r2SCAN meta-GGA run on HfTi3Rh2 (P4mm) finished: interband ε2 (0.5 eV) = 58, interband ε2 (0.75 eV) = 66, interband ε2 (1 eV) = 38, interband ε2 (1.25 eV) = 33, interband ε2 (1.5 eV) = 28, interband ε2 (2 eV) = 33
r2SCAN meta-GGA run on HfZrZn (Fmmm) finished: field gradient Vzz (Hf) = 12.5 ×10²¹ V/m², field gradient's asymmetry (Hf) = 0.57, quadrupole coupling size (Hf) = 1016 MHz, highest NQR line (Hf) = 210 MHz, field gradient Vzz (Zr) = -6.99 ×10²¹ V/m², field gradient's asymmetry (Zr) = 1